DFT results

r2SCAN+rVV10//rev-vdW-DF2 gives CH3CHOH on Cp-precovered Mo(110) (2.3 Cp/nm²) (periodic surface cell of 1.75 square nanometres) (remark: the same calculation in rev-vdW-DF2 missed its lab check on clean surfaces) a formation energy (against CH4(g), H2O(g) and H2(g)) of 1.23 eV.

r²SCAN predicts that O interstitial near the amorphous ZrO2/amorphous Al2O3 interface (2.7 Å into the amorphous Al2O3 from interface 1, bonded to 1 Al + 1 O at charge +2, bonded to 2 Al + 1 Zr at charge -2, Fermi level at the VBM of amorphous ZrO2, against O2 molecules) (remark: one site in one model; not checked against measurements) has a formation energy (charge +2) of 0.13 eV, a formation energy (charge +1) of 0.82 eV and a formation energy (charge 0) of 1.21 eV.

r²SCAN gives an O vacancy in the interfacial region between Al2O3 and the In-terminated InAs(001) substrate (1.8 Å into the amorphous Al2O3 from interface 2, the lower cation-terminated (001) face of InAs against Al2O3, at a site bonded to 3 Al, Fermi level at the VBM of InAs, against O2 molecules) (remark: one site in one model; not checked against measurements) a formation energy (charge 0) of 6.11 eV.

r²SCAN predicts that a V_In centre in the near-interface region of Al2O3 on cation-terminated In0.5Ga0.5As(001) (6.4 Å into the In0.5Ga0.5As from interface 2, the lower cation-terminated (001) face of In0.5Ga0.5As against Al2O3, at a site bonded to 4 As, Fermi level at the VBM of In0.5Ga0.5As, against tetragonal In) (remark: one site in one model; the defect moves or rebonds away from this site; not checked against measurements) has a formation energy (charge +3) of 3.24 eV, a formation energy (charge +2) of 3.62 eV, a formation energy (charge +1) of 3.13 eV and a formation energy (charge 0) of 3.56 eV.

HISS gives interstitial O near the interface of SiO2 on Si(111) (2.9 Å into the amorphous SiO2 from interface 1, bonded to 1 O + 1 Si at charge 0, bonded to 2 Si at charge -2, Fermi level at the VBM of Si, against O2 molecules) (remark: one site in one model; not checked against measurements) a formation energy (charge 0) of 1.55 eV and a formation energy (charge -1) of 2.27 eV.

HSE gives V_O near the orthorhombic HfO2(100)/amorphous Al2O3 interface (1.9 Å into the amorphous Al2O3 from interface 2, at a site bonded to 3 Al, Fermi level at the VBM of orthorhombic HfO2, against O2 molecules) (remark: one site in one model; not converged with the cell's size; not checked against measurements) a formation energy (charge +1) of 3.32 eV and a formation energy (charge 0) of 6.32 eV.

HSE predicts that O interstitial near the amorphous HfO2/amorphous InGa3Zn2O8 interface (0.3 Å into the amorphous InGa3Zn2O8 from interface 1, bonded to 1 O + 2 Zn at charge +1, bonded to 2 Hf + 2 Zn at charge -2, Fermi level at the VBM of amorphous InGa3Zn2O8, against O2 molecules) (remark: one site in one model; not checked against measurements) has a formation energy (charge 0) of 0.75 eV.

optB88-vdW//rev-vdW-DF2 gives CH2CH2I adsorbed on Rh(111) precovered with 6.0 Cl per nm² (1.01 nm² cell) (remark: the same calculation in rev-vdW-DF2 missed its lab check on clean surfaces) a formation energy (against CH4(g), HI(g) and H2(g)) of 1.05 eV.